First-principles data

orthorhombic perovskite lanthanum yttrium oxide, Y vacancy | r²SCAN with HSE06 band edges | number of unpaired electrons in the -2 charge state 1
Ba3HfF10 [Cmcm], Hf on Ba's site, site 4c at 0 0.11 0.25 | r²SCAN with HSE06 band edges | number of unpaired electrons in the -2 charge state 2
Ca3WO6 [R-3], Ca vacancy | r²SCAN with HSE06 band edges | number of unpaired electrons in the +3 charge state 1 | number of unpaired electrons in the +2 charge state 0.00 | number of unpaired electrons in the +1 charge state 1 | number of unpaired electrons in the 0 charge state 0.00 | number of unpaired electrons in the -1 charge state 1 | number of unpaired electrons in the -2 charge state 0.00
Ca2BiVO6 [No. 36], N substituting for O, Wyckoff site 4a, x = 0, y = 0.05, z = 0.32 | r²SCAN with HSE06 band edges | number of unpaired electrons in the 0 charge state 1